Calculations on an O atom (bonded to 2 In and 1 Ga; 3.77 Å from the defect) at interstitial H (charge -1; as H on metal; nearest metals In at 1.7 Å, Ga at 1.9 Å, Ga at 2.9 Å, In at 3.4 Å and In at 3.5 Å) in amorphous InGaZnO₄ (a-InGaZnO₄) with DFT (r2SCAN) (remark: not checked against measurements; a learned potential made the glass; usually not the lowest form at this charge; without the cell's charged background, about 0.2 eV higher per unit of positive charge; with the core hole its sign may differ) yield an initial-state chemical shift of the O 1s binding energy from its mean in the defect-free film of 0.11 eV and a ΔEB(O 1s, initial state) with respect to the same site in the defect-free cell of -0.06 eV.